Zr2VPt9 [P4/mmm] by r2SCAN meta-GGA => mean Bader effective charge Q_B of Zr 1.96 e, mean Bader effective charge Q_B of V 1.41 e, mean Bader effective charge Q_B of Pt -0.59 e
Y4CCl6 [Pbam] by r2SCAN+rVV10 => Y–C nearest-neighbor distance 2.44 angstrom, Y–Cl nearest-neighbor distance 2.71 angstrom
HfTi2Mn9 [C2/m] by r2SCAN meta-GGA => plasma energy 1.22 eV, rms electron group velocity at E_F 1.23 ×10⁵ m/s, resistivity–mean free path product (ρλ) 43.7 ×10⁻¹⁶ Ω m², lowest free-carrier plasma energy 1.00 eV, ħω_p (max) 1.41 eV, figure of merit ρλ along the optimal transport axis 32.4 ×10⁻¹⁶ Ω m²
PdKRb2F6 [I4/m] by r2SCAN meta-GGA => ΔE_f -2.47 eV per atom
Al2Ni9Mg [P4/mmm] by r2SCAN meta-GGA => net spin moment 0.27 Bohr magnetons per atom
In7Cu5Mg [Imm2] by r2SCAN meta-GGA => unscreened free-carrier plasma energy ħω_p 5.62 eV, lowest unscreened intraband plasma energy over electric-field directions 5.23 eV, lowest plasmon excitation energy 11.81 eV, plasmonic figure of merit −ε′/ε″ at 633 nm 1.2, opaque-surface solar absorptance α_sol 20 %, visible transmittance T_vis at a film thickness of 10 nm 16 %
C17H15N2O2 [Cc] by HSE06 hybrid DFT => calculated energy band gap 1.91 eV
Sn2Mn2Sc [I4/mmm] by r2SCAN meta-GGA => per-atom electron population of the occupied Sc(3d) states 1.9, mean energy of the filled scandium 3d states measured from the Fermi level -1.64 eV, per-atom electron population of the occupied Mn(3d) states 5.6, mean energy of the filled manganese 3d states measured from the Fermi level -3.34 eV, per-atom electron population of the occupied Sn(5s) states 1.4, mean energy of the filled tin 5s states measured from the Fermi level -8.37 eV